Computed values

Q: What does DFT (PBEsol) give for Ga5P4As [Imm2]?
A: The longitudinal wave velocity of the polycrystalline aggregate is 5.819 km s⁻¹, the transverse wave speed c_T in a polycrystalline solid is 3.402 km s⁻¹ and the Debye temperature from elastic constants is 410.0 K.

Q: What does DFT (PBEsol) give for CdNaP [No. 216]?
A: The longitudinal wave velocity of the polycrystalline aggregate is 4.578 km s⁻¹, the transverse wave speed c_T in a polycrystalline solid is 2.631 km s⁻¹ and the Debye temperature from elastic constants is 314.4 K.

Task: estimate the HSE06 hybrid DFT result for ZrHfCo4Ge4 [No. 65].
Answer: longitudinal wave velocity of the polycrystalline aggregate 5.833 km s⁻¹, transverse wave speed c_T in a polycrystalline solid 3.267 km s⁻¹ and Debye temperature from elastic constants 447.7 K

Q: What does DFT (PBEsol) give for BiSbO3 [No. 33]?
A: The longitudinal wave velocity of the polycrystalline aggregate is 2.795 km s⁻¹, the transverse wave speed c_T in a polycrystalline solid is 1.755 km s⁻¹ and the Debye temperature from elastic constants is 223.2 K.

Task: estimate the DFT (PBEsol) result for FeTiBa2O6 [No. 225] (remark: doubtful).
Answer: longitudinal wave velocity of the polycrystalline aggregate 7.077 km s⁻¹, transverse wave speed c_T in a polycrystalline solid 4.145 km s⁻¹ and Debye temperature from elastic constants 600.1 K

Task: estimate the HSE06 hybrid DFT result for Zr3ScIn2Al2 [I4mm].
Answer: longitudinal wave velocity of the polycrystalline aggregate 5.380 km s⁻¹, transverse wave speed c_T in a polycrystalline solid 3.122 km s⁻¹ and Debye temperature from elastic constants 376.8 K

Q: What does DFT (PBEsol) give for Al3Hf6C2N [No. 12]?
A: The longitudinal wave velocity of the polycrystalline aggregate is 5.011 km s⁻¹, the transverse wave speed c_T in a polycrystalline solid is 2.891 km s⁻¹ and the Debye temperature from elastic constants is 379.6 K.

Q: What does DFT (PBEsol) give for PtPdCa2N2 [No. 47]?
A: The longitudinal wave velocity of the polycrystalline aggregate is 5.079 km s⁻¹, the transverse wave speed c_T in a polycrystalline solid is 2.703 km s⁻¹ and the Debye temperature from elastic constants is 354.2 K.

Q: What does MACE-MPA-0 (machine-learned potential) give for Cu3HfS4 [No. 215]?
A: The longitudinal wave velocity of the polycrystalline aggregate is 3.477 km s⁻¹, the transverse wave speed c_T in a polycrystalline solid is 2.069 km s⁻¹ and the Debye temperature from elastic constants is 247.4 K.

Task: estimate the SG4 result for PbHg3Te4 [P-43m].
Answer: longitudinal wave velocity of the polycrystalline aggregate 2.402 km s⁻¹, transverse wave speed c_T in a polycrystalline solid 0.773 km s⁻¹ and Debye temperature from elastic constants 78.23 K

Q: What does PET-OMat-S+D3(BJ) (machine-learned potential) give for half-Heusler BiRhZr?
A: The longitudinal wave velocity of the polycrystalline aggregate is 4.772 km s⁻¹, the transverse wave speed c_T in a polycrystalline solid is 2.464 km s⁻¹ and the Debye temperature from elastic constants is 294.9 K.

Q: What does DFT (PBEsol) give for Al5PAs4 [No. 44]?
A: The longitudinal wave velocity of the polycrystalline aggregate is 6.112 km s⁻¹, the transverse wave speed c_T in a polycrystalline solid is 3.431 km s⁻¹ and the Debye temperature from elastic constants is 403.6 K.

Q: What does PET-MAD-S 1.6 (machine-learned potential) give for Sn2SiN4 [P21/m]?
A: The longitudinal wave velocity of the polycrystalline aggregate is 6.465 km s⁻¹, the transverse wave speed c_T in a polycrystalline solid is 2.993 km s⁻¹ and the Debye temperature from elastic constants is 412.1 K.

Q: What does DFT (PBEsol) give for Ga4As3Bi [P-43m]?
A: The longitudinal wave velocity of the polycrystalline aggregate is 4.226 km s⁻¹, the transverse wave speed c_T in a polycrystalline solid is 2.417 km s⁻¹ and the Debye temperature from elastic constants is 274.3 K.

Task: estimate the PET-OMat-S (machine-learned potential) result for AlCoIrNb [No. 216].
Answer: longitudinal wave velocity of the polycrystalline aggregate 5.381 km s⁻¹, transverse wave speed c_T in a polycrystalline solid 2.640 km s⁻¹ and Debye temperature from elastic constants 361.0 K

Q: What does PET-OMAD-S (machine-learned potential) give for TaHf3N [No. 221]?
A: The longitudinal wave velocity of the polycrystalline aggregate is 4.247 km s⁻¹, the transverse wave speed c_T in a polycrystalline solid is 2.284 km s⁻¹ and the Debye temperature from elastic constants is 294.6 K.

Task: estimate the PET-OMat-S (machine-learned potential) result for TaLi3Se4 [No. 215].
Answer: longitudinal wave velocity of the polycrystalline aggregate 2.181 km s⁻¹, transverse wave speed c_T in a polycrystalline solid 1.231 km s⁻¹ and Debye temperature from elastic constants 129.3 K

Task: estimate the PET-OMat-S (machine-learned potential) result for Ga5InN4As2 [No. 1].
Answer: longitudinal wave velocity of the polycrystalline aggregate 5.572 km s⁻¹, transverse wave speed c_T in a polycrystalline solid 3.116 km s⁻¹ and Debye temperature from elastic constants 411.9 K

Task: estimate the SevenNet-0 (machine-learned potential) result for Cs3SO4Cl [P-43m].
Answer: longitudinal wave velocity of the polycrystalline aggregate 3.432 km s⁻¹, transverse wave speed c_T in a polycrystalline solid 1.616 km s⁻¹ and Debye temperature from elastic constants 178.8 K

Q: What does DFT (PBEsol) give for PdNi2AgCu2 [Cmmm]?
A: The longitudinal wave velocity of the polycrystalline aggregate is 4.889 km s⁻¹, the transverse wave speed c_T in a polycrystalline solid is 2.500 km s⁻¹ and the Debye temperature from elastic constants is 341.1 K.

Task: estimate the DFT (PBEsol) result for MoNbGe4 [No. 12].
Answer: longitudinal wave velocity of the polycrystalline aggregate 6.292 km s⁻¹, transverse wave speed c_T in a polycrystalline solid 3.897 km s⁻¹ and Debye temperature from elastic constants 514.3 K

Task: estimate the DFT (PBEsol) result for AlZnCa [No. 74].
Answer: longitudinal wave velocity of the polycrystalline aggregate 5.532 km s⁻¹, transverse wave speed c_T in a polycrystalline solid 3.367 km s⁻¹ and Debye temperature from elastic constants 409.1 K

Q: What does DFT (PBEsol) give for AgYSeS [No. 8]?
A: The longitudinal wave velocity of the polycrystalline aggregate is 3.851 km s⁻¹, the transverse wave speed c_T in a polycrystalline solid is 1.968 km s⁻¹ and the Debye temperature from elastic constants is 229.1 K.

Q: What does DFT (PBEsol) give for Ru2Ni2CaBaGe4 [No. 21]?
A: The longitudinal wave velocity of the polycrystalline aggregate is 4.653 km s⁻¹, the transverse wave speed c_T in a polycrystalline solid is 2.688 km s⁻¹ and the Debye temperature from elastic constants is 338.0 K.

Q: What does r2SCAN meta-GGA give for ZnLiNaSeS [No. 8]?
A: The longitudinal wave velocity of the polycrystalline aggregate is 4.553 km s⁻¹, the transverse wave speed c_T in a polycrystalline solid is 2.635 km s⁻¹ and the Debye temperature from elastic constants is 323.5 K.

Task: estimate the DFT (PBEsol) result for In3Ru6TaZr2 [No. 65].
Answer: longitudinal wave velocity of the polycrystalline aggregate 5.397 km s⁻¹, transverse wave speed c_T in a polycrystalline solid 2.869 km s⁻¹ and Debye temperature from elastic constants 376.7 K

Task: estimate the DFT (PBEsol) result for Ba2CaMg6Sb6 [P-31m].
Answer: longitudinal wave velocity of the polycrystalline aggregate 4.152 km s⁻¹, transverse wave speed c_T in a polycrystalline solid 2.443 km s⁻¹ and Debye temperature from elastic constants 258.0 K

Q: What does DFT (PBEsol) give for Pd6In3HfGa2 [Cmmm]?
A: The longitudinal wave velocity of the polycrystalline aggregate is 4.174 km s⁻¹, the transverse wave speed c_T in a polycrystalline solid is 1.767 km s⁻¹ and the Debye temperature from elastic constants is 234.5 K.

Task: estimate the HSE06 hybrid DFT result for Sn2InPd9 [No. 164].
Answer: longitudinal wave velocity of the polycrystalline aggregate 4.577 km s⁻¹, transverse wave speed c_T in a polycrystalline solid 2.253 km s⁻¹ and Debye temperature from elastic constants 299.0 K

Task: estimate the HSE06 hybrid DFT result for Al9Nb2Ti [No. 69].
Answer: longitudinal wave velocity of the polycrystalline aggregate 8.091 km s⁻¹, transverse wave speed c_T in a polycrystalline solid 5.096 km s⁻¹ and Debye temperature from elastic constants 666.6 K

Task: estimate the DFT (PBEsol) result for Na4KRb3S4 [No. 107].
Answer: longitudinal wave velocity of the polycrystalline aggregate 3.951 km s⁻¹, transverse wave speed c_T in a polycrystalline solid 2.195 km s⁻¹ and Debye temperature from elastic constants 243.3 K

Task: estimate the PET-OMat-S (machine-learned potential) result for Pt7Ni [Fm-3m].
Answer: longitudinal wave velocity of the polycrystalline aggregate 3.877 km s⁻¹, transverse wave speed c_T in a polycrystalline solid 1.666 km s⁻¹ and Debye temperature from elastic constants 226.8 K